Q: What does AM05 give for neutral antisite Al on the Ag sublattice in AgAl₂V in P4/mmm (supercell size: 32 atoms)?
A: The density of states within about 0.4 eV of the Fermi level is 0.578 states/eV per atom.

Task: estimate the PBEsol result for a Ge dopant on an Al site (14-fold site) in Al₃V₂ in C2/m (doped with 11.1% germanium) (remark: doubtful: the average over energy may be far from the value at the Fermi level itself, and can even change the other way).
Answer: density of states within about 0.4 eV of the Fermi level 0.499 states/eV per atom

Task: estimate the r2SCAN-L result for Al₂HfPd₃ in P3̄m1.
Answer: density of states within about 0.4 eV of the Fermi level 0.456 states/eV per atom

Task: estimate the r2SCAN result for a neutral In vacancy in Ba9In4N in P-1 (28-atom cell).
Answer: density of states within about 0.4 eV of the Fermi level 0.943 states/eV per atom

Q: What does LDA give for a neutral vacant Am site in rock-salt americium phosphide (supercell size: 32 atoms)?
A: The density of states within about 0.4 eV of the Fermi level is 2.072 states/eV per atom, the spin polarisation near the Fermi level is 90.26 %, the net spin moment of the cell is 87.16 μB and the largest spin moment on one atom is 5.604 μB.

Task: estimate the LDA result for AsLa₂Se in Pmmn.
Answer: density of states within about 0.4 eV of the Fermi level 0.349 states/eV per atom

Q: What does HSE06 give for Bi₅Se₈ in F4̄3m (remark: doubtful: the average over energy may be far from the value at the Fermi level itself, and can even change the other way)?
A: The density of states within about 0.4 eV of the Fermi level is 0.225 states/eV per atom.

Task: estimate the LDA result for In substituting for Ga (site 2 of 2) in D022 HfGa3 in I4/mmm (1 in 27).
Answer: density of states within about 0.4 eV of the Fermi level 0.280 states/eV per atom

Q: What does HSE03 give for a Nb dopant on a vanadium site (next to 4 Al, 1 Mn and 9 V) in AlMnV₄ in P4/mmm (1/16 substitution)?
A: The density of states within about 0.4 eV of the Fermi level is 0.829 states/eV per atom.

Task: estimate the HSE06 result for a neutral vacant Ru site in Al₂RhRu in Fm3̄m (supercell size: 32 atoms) (remark: doubtful).
Answer: density of states within about 0.4 eV of the Fermi level 0.262 states/eV per atom

Task: estimate the r2SCAN result for Ti substituting for Cr in CrNi6Sn in P4/mmm (1 in 4).
Answer: density of states within about 0.4 eV of the Fermi level 0.947 states/eV per atom, spin polarisation near the Fermi level 33.55 %, net spin moment of the cell 6.583 μB and largest spin moment on one atom 2.523 μB

Task: estimate the PBEsol result for neutral antisite Cu on the Ni sublattice in BaCu₂Ni in R3m (supercell size: 32 atoms).
Answer: density of states within about 0.4 eV of the Fermi level 0.573 states/eV per atom

Q: What does HSE06 give for a neutral Pd vacancy in Pd4Zn2GaSn in P4/mmm (32-atom cell)?
A: The density of states within about 0.4 eV of the Fermi level is 0.281 states/eV per atom.

Q: What does GAM give for neutral antisite Zr on the Co sublattice in Co₂In₃Zr₃ in P31m (supercell size: 24 atoms)?
A: The density of states within about 0.4 eV of the Fermi level is 0.770 states/eV per atom.

Q: What does BEEF-vdW give for a neutral vacant La site (14-fold site) in GaLa₅Pd₂ in Fmmm (supercell size: 32 atoms)?
A: The density of states within about 0.4 eV of the Fermi level is 1.220 states/eV per atom.

Q: What does TM give for Co₂Hf₃Rh in P4/mmm?
A: The density of states within about 0.4 eV of the Fermi level is 0.675 states/eV per atom, the spin polarisation near the Fermi level is 34.36 % and the largest spin moment on one atom is 1.301 μB.

Q: What does HSE06 give for Y6ZnSe5 in C2/m?
A: The density of states within about 0.4 eV of the Fermi level is 0.294 states/eV per atom.

Q: What does PBEsol give for CrPd5P in P4/mmm?
A: The density of states within about 0.4 eV of the Fermi level is 0.702 states/eV per atom, the spin polarisation near the Fermi level is 72.12 % and the largest spin moment on one atom is 3.123 μB.

Q: What does HSE06 give for a S dopant on a Se site (next to 4 Ag and 2 Bi) in Ag₃BiSe₄ in C2/m (1/16 substitution)?
A: The density of states within about 0.4 eV of the Fermi level is 0.310 states/eV per atom.

Task: estimate the r2SCAN+D3(BJ)-ATM result for CaMg₈Y₃ in P3m1.
Answer: density of states within about 0.4 eV of the Fermi level 0.856 states/eV per atom

Task: estimate the SOGGA result for neutral antisite Cu on the Sn sublattice (site 2 of 3) in Au₃CuNi₂Sn₆ in P3̄m1 (supercell size: 36 atoms).
Answer: density of states within about 0.4 eV of the Fermi level 0.412 states/eV per atom

Task: estimate the HSE06 result for neutral antisite Sr on the Ag sublattice in Ag₂Ba₂Sr in P4/mbm (supercell size: 30 atoms).
Answer: density of states within about 0.4 eV of the Fermi level 0.728 states/eV per atom

Task: estimate the PBEsol result for Mg6MnFeO8 in P4/mmm.
Answer: density of states within about 0.4 eV of the Fermi level 0.221 states/eV per atom, spin polarisation near the Fermi level 83.32 % and largest spin moment on one atom 4.076 μB

Q: What does PBEsol give for a Te dopant on a Se site (site 1 of 2) in La₆P₂Se₃Sn in P1̄ (1/9 substitution)?
A: The density of states within about 0.4 eV of the Fermi level is 0.389 states/eV per atom.